{"compound": "Mg2InSbO6", "space_group": "R3", "system": "at 600 K", "method": "DFT (r2SCAN)", "κ_L,a [W m-1 K-1]": 5.1, "κ_L along b [W m-1 K-1]": 5.1, "lattice thermal conductivity κ_l in the c direction [W m-1 K-1]": 5.5}
{"compound": "tetradymite-type Bi2Te2Se", "space_group": "R-3m", "system": "holes", "method": "r²SCAN with spin–orbit coupling", "remark": "The undoped crystal's own electrons and holes change the coefficient by 10 μV/K or more up to 10¹⁸ per cm³ at 300 K, up to 10¹⁹ at 600 K and up to 10²⁰ at 900 K, and the second set's often at heavier doping and lower temperature too. Those values, of which some even have their sign reversed, hang on the gap, and on giving electrons and holes the same relaxation time. r2SCAN usually makes a gap too narrow. HSE06 gives these bands a gap of 0.27 eV", "highest power factor normalised by the relaxation time at 300 K [×10¹⁰ W/(m K² s)]": 20, "highest power factor normalised by the relaxation time at 600 K [×10¹⁰ W/(m K² s)]": 37, "highest power factor normalised by the relaxation time at 900 K [×10¹⁰ W/(m K² s)]": 68}
{"compound": "ScSnF7", "space_group": "P21/c", "method": "DFT (r2SCAN)", "rms displacement of Sc along the a axis at 298 K [Å]": 0.074, "rms displacement of Sc along the b axis at 298 K [Å]": 0.072, "rms thermal displacement of Sc atoms parallel to c at 298 K [Å]": 0.074, "rms displacement of Sn along the a axis at 298 K [Å]": 0.071, "rms displacement of Sn along the b axis at 298 K [Å]": 0.071, "rms thermal displacement of Sn atoms parallel to c at 298 K [Å]": 0.066}
{"compound": "Cu2ZnSnS4", "space_group": "Pmn21", "system": "electrons", "method": "HSE06 with spin–orbit coupling", "S (900 K, doping 1e+18 cm⁻³) [μV/K]": -438, "S (900 K, doping 1e+19 cm⁻³) [μV/K]": -248, "S (900 K, doping 1e+20 cm⁻³) [μV/K]": -108}
{"compound": "Ca2PN3", "space_group": "Cmce", "method": "DFT (r2SCAN)", "electronic dielectric constant": 4.77, "lattice contribution to the permittivity ε_latt": 10.6, "refr. index": 2.18, "optical birefringence": 0.058, "reflectance in the transparent region below the gap": 0.138, "α_el [Å³ per formula unit]": 10.0}
{"compound": "LaCo2GeP", "space_group": "I4mm", "method": "DFT (PBEsol)", "current-weighted carrier mean free path ℓ (300 K) [nm]": 6.0, "conductivity spin polarization (σ_maj − σ_min)/(σ_maj + σ_min) [%]": -14}
{"compound": "CuMn3Sn2S8", "space_group": "R3m", "method": "DFT (r2SCAN)", "one-dimensional r.m.s. amplitude of vibration of copper atoms at 298 K [Å]": 0.113, "one-dimensional r.m.s. amplitude of vibration of manganese atoms at 298 K [Å]": 0.109, "one-dimensional r.m.s. amplitude of vibration of tin atoms at 298 K [Å]": 0.096, "one-dimensional r.m.s. amplitude of vibration of sulfur atoms at 298 K [Å]": 0.100}
{"compound": "Y2Be2GeO7", "space_group": "P-42_1m", "system": "positive charge carriers (holes)", "method": "r²SCAN with spin–orbit coupling", "remark": "The holes are so heavy that they may hop rather than move in bands, which the calculation assumes", "S (900 K, doping 1e+18 cm⁻³) [μV/K]": 878, "S (900 K, doping 1e+19 cm⁻³) [μV/K]": 680, "S (900 K, doping 1e+20 cm⁻³) [μV/K]": 481, "S (900 K, doping 1e+21 cm⁻³) [μV/K]": 283}
{"compound": "GaGeAsSe", "space_group": "P3m1", "system": "at 600 K", "method": "r²SCAN+rVV10", "median free path ℓ of the phonons that carry heat [nm]": 46, "thermal-conductivity-weighted median phonon group velocity [km s⁻¹]": 2.2, "median τ of heat-carrying phonons [ps]": 19}
{"compound": "CuNbO3", "space_group": "P2_1/c", "system": "at 300 K", "method": "DFT (r2SCAN)", "phonon frequency at which cumulative κ_lat reaches 50% of the total [cm-1]": 92, "phonon frequency at which cumulative κ_lat reaches 90% of the total [cm-1]": 268}
{"compound": "orthorhombic lithium thioindate", "system": "positive charge carriers (holes)", "method": "HSE06 with spin–orbit coupling", "S (900 K, doping 1e+18 cm⁻³) [μV/K]": 754, "S (900 K, doping 1e+19 cm⁻³) [μV/K]": 556, "S (900 K, doping 1e+20 cm⁻³) [μV/K]": 359, "S (900 K, doping 1e+21 cm⁻³) [μV/K]": 173}
{"compound": "ordered MgTe0.2Se0.8", "space_group": "I-4m2", "system": "at 300 K", "method": "r²SCAN+rVV10", "cubic-to-harmonic force ratio in percent at classical thermal displacements": 22, "percentage contribution of four-phonon processes to the scattering of heat-carrying phonons": 17, "Wigner coherence term as a percentage of total κ_L": 1}
{"compound": "Ca2V3O8", "space_group": "C2/m", "system": "at 600 K", "method": "r²SCAN+U", "κ_L,a [W m-1 K-1]": 2.9, "κ_L along b [W m-1 K-1]": 3.1, "lattice thermal conductivity κ_l in the c direction [W m-1 K-1]": 3.5}
{"compound": "Ba2SnS4", "space_group": "Ama2", "method": "hybrid DFT (HSE06)", "electronic dielectric constant": 4.57, "refr. index": 2.14, "optical birefringence": 0.082, "reflectance in the transparent region below the gap": 0.132, "α_el [Å³ per formula unit]": 27.2}
{"compound": "NiIr3", "space_group": "I4/mmm", "system": "Ni 2p core level, reference: NiAl, in space group 221", "method": "DFT (r2SCAN)", "binding energy with respect to E_F [eV]": 852.20, "core-level ΔE_b [eV]": -0.60, "initial-state contribution to the binding energy shift [eV]": 0.11, "core-hole screening contribution to the binding energy shift [eV]": -0.71}
{"compound": "Ca7Mg2N6", "space_group": "C2/m", "system": "at 300 K", "method": "DFT (r2SCAN)", "cubic-to-harmonic force ratio in percent at classical thermal displacements": 15, "percentage contribution of four-phonon processes to the scattering of heat-carrying phonons": 24, "Wigner coherence term as a percentage of total κ_L": 32}